Calculated properties

Crystal & Symmetry & System & Method & Result \\
\hline
Hf$_7$Ca$_2$O$_{16}$ & #148 & native hafnium interstitial & HSE06 hybrid DFT & transition level above valence band (+1/0) 4.44 eV; transition level below conduction band (+1/0) 1.53 eV \\
CuAl$_x$Rh$_{1-x}$O$_2$ (x = 0.733) & #166 & configurationally random alloy & r2SCAN meta-GGA & volume 10 Å³/atom \\